Simulation summary

With LDA, we obtain for titanium tungsten oxide (TiWO4) [Pc] a theoretical band gap of 0.00 eV. With HSE06@PBE, we obtain for quartz-type GeO2 a theoretical band gap of 5.03 eV. Experiment gives it a band gap of 6.6 eV (hexagonal, quartz type).